{"formula": "amorphous In-Zn-O with In:Zn = 1:3", "case": "hydroxyl's O at an O vacancy holding two H (charge +2)", "xc": "HSE06 ΔSCF on r2SCAN geometries", "remark": "a learned potential made the glass", "1-standard-deviation spread of the O 1s XPS chemical shift over 4 sites [eV]": 0.12}
{"formula": "amorphous multicomponent oxide with In, Ga and Zn cations in a mole ratio of 2:1:3", "case": "hydroxyl's O at interstitial H (charge +1)", "xc": "HSE06 ΔSCF on r2SCAN geometries", "remark": "a learned potential made the glass; some sites include a lasting rearrangement of the glass", "1-standard-deviation spread of the O 1s XPS chemical shift over 8 sites [eV]": 0.47}
{"formula": "InGaZnO4 quenched into the amorphous state at 270 K ps⁻¹", "case": "O atom (of those within 4 Å) whose 1s level changes most at an O vacancy holding one H (charge -1; with two electrons trapped on metals)", "xc": "r2SCAN ΔSCF", "remark": "not checked against measurements; a learned potential made the glass; most sites may ionize in a larger cell; some sites aren't minima in HSE06; most sites include a lasting rearrangement of the glass; most sites are probably less stable than at charge +1", "1-standard-deviation spread of the O 1s XPS chemical shift over 22 sites [eV]": 0.59}